With BEEF-vdW on rev-vdW-DF2 geometries, we obtain for an ordered monolayer of the alkyne C8H6 (R-C≡CH → RCC* + ½ H2, R = phenyl) on unmodified ruthenium (0001) (Γ = 3.97 molecules nm⁻², 2/cell) (remark: not checked against measurements) an energy change per molecule on reaction of the gas with the uncoated surface (negative if energy is released) of -2.24 eV and a work function of the bare surface of 5.24 eV.
Calculations on a Zn atom (bonded to 4 O; to 5 O without the defect; 2.45 Å from the defect) at an O vacancy holding one H (charge -1; as H on metal; the missing O was bonded to 1 In and 3 Zn; nearest metals Ga at 1.5 Å, In at 1.8 Å, Zn at 2.5 Å, Zn at 2.6 Å and Zn at 3.3 Å) in amorphous In-Ga-Zn oxide (In:Ga:Zn = 1:1:4) with LAK on r2SCAN geometries (remark: such values missed their lab check; a learned potential made the glass; metals trap two of the electrons, and in HSE06 such forms are almost never as stable as charge +1) yield a C_Q(⁶⁷Zn) of 29.6 MHz.
With DFT-r2SCAN, we obtain for a Ga atom (bonded to 5 O; 3.50 Å from the defect) at an O vacancy (charge +2; the missing O was bonded to 3 Ga; nearest metals Ga at 2.3 Å, Ga at 2.3 Å, Ga at 2.6 Å, Ga at 2.8 Å and Ga at 3.5 Å) in amorphous Ga-Zn oxide (Ga:Zn = 5:1) (remark: not checked against measurements; a learned potential made the glass; without the cell's charged background, about 0.2 eV higher per unit of positive charge; with the core hole its sign may differ) an initial-state ΔBE(Ga 1s) vs. the Ga mean in the defect-free film of 0.19 eV and an initial-state Ga 1s core-level binding energy shift relative to the same atom in the defect-free structure of -0.01 eV.
With r2SCAN ΔSCF, we obtain for a complex of a lithium interstitial defect and a substitutional zinc atom in diamond cubic Si in Fd-3m, #227 (charge -1, atom: Si with 3 Si at 2.34 to 2.37 Å, 1 Zn at 2.40 Å and 1 Li at 2.63 Å, 2.4 Å from the defect) (remark: such values missed their lab check; one k-point can split like atoms by about 0.3 eV; the frozen core may make Si's shifts 10 to 20% too large) a change in silicon 2p binding energy from its perfect-crystal value of -0.84 eV, an initial-state Si 2p binding-energy shift with respect to the pristine crystal of -0.81 eV and a ΔEB(Si 2p) due to final-state effects (vs. the pristine host) of -0.03 eV.